indium zinc oxide (amorphous, 1 In per 2 Zn), In atom (bonded to 5 O; to 6 O without the defect; 2.37 Å from the defect) at an O vacancy holding one H (charge +1; as H on metal; the missing O was bonded to 1 In and 3 Zn; nearest metals Zn at 1.9 Å, Zn at 1.9 Å, In at 2.4 Å, Zn at 2.8 Å and In at 3.0 Å); r²SCAN (remark: not checked against measurements; a learned potential made the glass; includes a lasting rearrangement of the glass; without the cell's charged background, about 0.2 eV higher per unit of positive charge; with the core hole its sign may differ); initial-state contribution to the In 1s binding energy shift from the average over In atoms in the defect-free film: 0.13 eV; In 1s BE shift (initial state only, same atom, defective minus pristine): 0.11 eV
indium gallium oxide (amorphous, 1 In per 1 Ga), In atom (bonded to 5 O; 3.60 Å from the defect) at an O vacancy holding one H (charge -1; as H on metal; the missing O was bonded to 1 In and 3 Ga; nearest metals In at 1.5 Å, Ga at 1.7 Å, Ga at 2.1 Å, Ga at 2.7 Å and Ga at 3.0 Å); r²SCAN (remark: not checked against measurements; a learned potential made the glass; metals trap two of the electrons, and in HSE06 such forms are almost never as stable as charge +1; includes a lasting rearrangement of the glass; without the cell's charged background, about 0.2 eV higher per unit of positive charge; with the core hole its sign may differ); initial-state contribution to the In 1s binding energy shift from the average over In atoms in the defect-free film: 0.10 eV; In 1s BE shift (initial state only, same atom, defective minus pristine): -0.07 eV
amorphous In-Zn oxide (In:Zn = 5:1), In atom (bonded to 5 O; to 6 O without the defect; 2.56 Å from the defect) at an O vacancy holding one H (charge +1; as H on metal; the missing O was bonded to 3 In and 1 Zn; nearest metals In at 2.1 Å, In at 2.2 Å, In at 2.6 Å, Zn at 3.3 Å and In at 3.4 Å); r²SCAN (remark: not checked against measurements; a learned potential made the glass; without the cell's charged background, about 0.2 eV higher per unit of positive charge; with the core hole its sign may differ); initial-state contribution to the In 1s binding energy shift from the average over In atoms in the defect-free film: 0.39 eV; In 1s BE shift (initial state only, same atom, defective minus pristine): 0.24 eV
amorphous In-Ga oxide (In:Ga = 3:1), In atom (bonded to 6 O; 2.57 Å from the defect) at interstitial H (charge -1; as a hydroxyl; nearest metals In at 2.4 Å, In at 2.6 Å, In at 2.8 Å, In at 2.8 Å and In at 3.5 Å); r²SCAN (remark: not checked against measurements; a learned potential made the glass; it may ionize in a larger cell; metals trap two of the electrons, and in HSE06 such forms are almost never as stable as charge +1; includes a lasting rearrangement of the glass; without the cell's charged background, about 0.2 eV higher per unit of positive charge; with the core hole its sign may differ); initial-state contribution to the In 1s binding energy shift from the average over In atoms in the defect-free film: 0.14 eV; In 1s BE shift (initial state only, same atom, defective minus pristine): 0.15 eV